ZnS (zinc monosulfide) (space group P6$_{3}$mc), cleavage along the (0001) plane, wurtzite structure, cut between atomic planes 2.34 Å apart, with Zn outermost on one side and S on the other | PBEsol on rescaled r²SCAN geometries (remark: not checked against measurements; may depend on the slab's thickness) | relaxed work of separation W$_{sep}$ in the 1×1 surface cell (both surfaces combined): 2.96 J/m2 | ideal work of separation W$_{sep}$ to create two unrelaxed surfaces: 3.07 J/m2
4H-carborundum, rhodium interstitial defect ($\mathrm{Rh_{i}}$), 4H polytype, charge +3, atom: C with 4 Si at 1.92 to 2.00 Å and 1 Rh at 2.20 Å, 2.2 Å from the defect | r²SCAN ΔSCF (remark: such values missed their lab check) | C 1s BE shift referenced to the same crystallographic site in the pristine host: 2.09 eV | C 1s core-level binding energy shift relative to the average over C sites in the perfect crystal: 2.11 eV | initial-state C 1s binding-energy shift with respect to the corresponding site in the pristine crystal: 2.44 eV | final-state contribution to the C 1s core-level shift relative to the same site in the perfect crystal: -0.35 eV
bare TiSi$_{2}$ (001) substrate (C54 phase), O atom (bonded to C, and to Si and Ti of the surface; one of 2 alike) of intact adsorbed Mo(CO)6, coverage 0.64 per nm² | r²SCAN on r²SCAN+rVV10 geometries (remark: the thin slab distorts; the surface is metastable, as it has a lower form; at best metastable, as a reacted form is lower) | ground-state Bader charge of O: -1.30 e | Bader charge on O in the core-hole state, including the charge of the hole: -0.83 e | ΔN$_{Bader}$ of the adsorbate (core-hole state minus ground state, overestimates charge transfer): 0.66 | highest minus lowest initial-state O 1s core-level shift (CLS) among like atoms: 0.08 eV
wurtzite GaN (space group P63mc), Mn on Ga's site, charge +1, spin 3/2, about Cs symmetry, nucleus: Ga with 4 N at 1.93 to 2.02 Å, 3.18 Å from the atom with the most spin | r²SCAN on HSE06 geometries | ⁶⁹Ga quadrupole coupling constant: 21.5 MHz | spin density integrated over the atom's Voronoi cell: 0.007 electrons
N diffusion along the Σ7 (321)[-111] symmetric tilt grain boundary in bcc Ta | DFT (r2SCAN) (remark: this method missed its lab check) | energy change on segregation from the lowest-energy site in bulk Ta (negative if energetically favourable): -0.31 eV
gas-phase dissociative ionization e⁻ + TeH(NHtBu) → TeH + NHtBu⁺ (rearranged) + 2 e⁻ | r²SCAN-D4//ωB97X-D3(BJ) (remark: not checked against measurements) | thermodynamic energy threshold E$_{thr}$ at 0 K: 6.79 eV
H at an interstitial site in amorphous In-Ga oxide (In:Ga = 1:2 at. ratio), mean over samples | HISS + transition-state theory with r²SCAN prefactors (remark: a learned potential made the glass; the activation energy is too high, to judge by measurements) | log10 of the defect diffusion coefficient in cm²/s at 100 °C, with the Fermi level at the CBM and trapping at charge -1: -20.3 | log10 of the defect diffusion coefficient in cm²/s at 200 °C, with the Fermi level at the CBM and trapping at charge -1: -16.3 | log10 of the defect diffusion coefficient in cm²/s at 300 °C, with the Fermi level at the CBM and trapping at charge -1: -13.7 | log10 of the defect diffusion coefficient in cm²/s at 400 °C, with the Fermi level at the CBM and trapping at charge -1: -11.8
N,Cl-codoped polar orthorhombic ZrO$_{2}$ (Pca2_1) with N on 3.12% and Cl on 3.12% of the anion sites, stress-free, Zr32O60N2Cl2 cell, single domain, axis 1 the long one and 3 along the polarization as counted from fluorite | DFT (r2SCAN) (remark: not checked against measurements) | d33: -1.7 pm/V | d31: -4.5 pm/V | d32: -3.5 pm/V | d15: -4.7 pm/V | d24: 7.9 pm/V | d33,f (clamped film, along c): -3.99 pm/V
rock salt Al0.75Sc0.25N with Be on 2.08% of the cation sites and O on 2.08% of the anion sites, stress-free, one quasi-random Al35Sc12BeN47O cell | DFT-PBEsol (remark: the same calculation in r2SCAN+rVV10 missed its lab check) | energy difference from the wurtzite phase, E − E$_{wurtzite}$: 83.4 meV per formula unit
elementary step Co(CO)$_{3}$(NO)* → Co(CO)$_{3}$* + NO* on CoAl(110) (Al/Co termination) precovered with 2.2 CH$_{3}$CH(CH$_{2}$)CH$_{3}$ per nm², 0.91 nm² cell | rev-vdW-DF2 (remark: this method missed its lab check on clean surfaces' barriers; the layer rearranges into a higher form than its reference, and a lower one may exist; the barrier may be far too high, as the top wasn't joined to the reactant; no saddle, as the path falls straight to the products) | E$_{max}$ of the proposed path vs. gas-phase reactant: -2.47 eV
Ru(0001) with a terrace I density of 4.0 per nm², etch step *RuI + *I → RuI2(g) (the Ru is an adatom, and takes I from the terrace), 1.01 nm² cell | r²SCAN+rVV10 | q$_{Bader}$(I, reacting atom) at the TS: -0.20 e
rutile (titanium(IV) oxide), iridium-on-titanium substitution ($\mathrm{Ir_{Ti}}$), charge +3, spin 1, about D2h symmetry, nucleus: Ir with 6 O at 1.88 to 1.89 Å, part of the defect and with the most spin | r²SCAN on HSE06 geometries (remark: the ground state is unsure) | spin density integrated over the atom's Voronoi cell: 0.970 electrons
CdTe (F-43m) with Cu on 6.25% of the Cd sites (9.0×10²⁰ cm⁻³), periodic array of neutral dopants, at the undoped r2SCAN+rVV10 lattice | DFT (r2SCAN) (remark: not checked against measurements) | average relative change in lattice parameter for an unconstrained cell: -0.727 % | solute lattice expansion coefficient (linear strain per solute number density): -8.05 Å³ | calculated E$_{g}$(strained) − E$_{g}$(unstrained) for the dopant-induced lattice strain alone: 0.071 eV
Sn-O bond cleavage of the Sn(OH)$_{3}$-OZn(OH)(H$_{2}$O)$_{2}$ cluster for an oxide of In, Ga, Zn or Sn such as IGZO or ITO, by HF in aqueous solution, 3 further explicit waters, etchant at 1 mol/L, a path on which the metal first binds the new group | ωB97M-V/C-PCM//B3LYP-D4 (remark: this method missed its lab check; the metal has fewer neighbors than in many solids, so may react far more easily than its film; the metal may hold too few waters; ωB97M-V's barriers on metals are below measured ones; forms with a further bridge, which can be much lower, were left out) | Gibbs free energy of activation ΔG‡ at 25 °C for the greatest climb from the reactants or any previously reached minimum: 60.8 kJ/mol | base-10 logarithm of the per-bond Eyring rate in s⁻¹ at 25 °C and an etchant concentration of 1 mol L⁻¹: 2.1
bixbyite diindium trioxide (space group Ia$\bar{3}$), hydrogen–oxygen complex ($\mathrm{H_{i}}$–$\mathrm{O_{i}}$), net spin 0 μB at charge +1 and 1 μB at charge 0, in a metastable form at charge +1 | HISS (remark: a lower electronic state was found; one charge is never the lowest (negative U); from an extrapolated curve; such values missed their lab check) | ΔE$_{rel}$ at q = 0, initial geometry q = +1: 4.76 eV
a-Al$_{2}$O$_{3}$-coated MoS$_{2}$ monolayer, Al atom (bonded to 4 O at 1.81 to 1.85 Å and 1 F at 2.04 Å; bonded to the added F; 3.0 Å into the amorphous Al2O3 from the interface) at an O dangling bond (backed by two Al) with F in place of the O (charge 0; 2.0 Å into the amorphous Al2O3 from the interface) in a stack | HSE06 ΔSCF on HSE06+D3(BJ) geometries (remark: atoms' shifts narrowly missed their lab check; one small model of the interface; the frozen core made Al's shifts 12% off in test molecules) | Al 2p binding energy shift relative to the average inside the defect-free amorphous Al$_{2}$O$_{3}$: 0.31 eV